{"compound": "amorphous indium gallium zinc oxide with an atomic ratio of In:Ga:Zn = 2:1:1", "system": "O atom (neighbours Ga at 1.90 Å (which has 3 O), Zn at 2.02 Å (4 O), In at 2.21 Å (6 O), In at 2.22 Å (6 O); 2.51 Å from the defect) at an O vacancy (charge +1; the missing O was bonded to 1 In and 2 Ga; nearest metals Ga at 1.8 Å, In at 2.0 Å, Ga at 2.2 Å, Zn at 3.4 Å and In at 3.6 Å)", "method": "LAK on r2SCAN geometries", "remark": "a learned potential made the glass; this form is never the stable one in HSE06", "l = 0 component of the spin population in the atom's PAW augmentation sphere [electrons]": 0.005, "atomic p spin population (PAW sphere) [electrons]": 0.043}
{"compound": "amorphous indium gallium zinc oxide with an atomic ratio of In:Ga:Zn = 1:2:1", "system": "Ga atom (neighbours O at 1.84, 1.87 and 1.95 Å; nearest metal Zn at 2.94 Å; 1.9 Å from the defect) with the most spin in its sphere at an O vacancy (charge +1; the missing O was bonded to 3 Ga; nearest metals Ga at 1.8 Å, Ga at 1.9 Å, Ga at 2.1 Å, Zn at 2.7 Å and Ga at 3.6 Å)", "method": "HSE06 on r2SCAN geometries", "remark": "a learned potential made the glass; this form is never the stable one in HSE06", "l = 0 component of the spin population in the atom's PAW augmentation sphere [electrons]": 0.143, "atomic p spin population (PAW sphere) [electrons]": 0.128, "d-projected spin population within the atomic PAW sphere [electrons]": 0.009}